Calculated properties

[PET-OMat-S (machine-learned potential)] HgRhF6 [R-3], neutral missing mercury atom, 32-atom supercell, referenced to the pure elements: E_form = 2.4 eV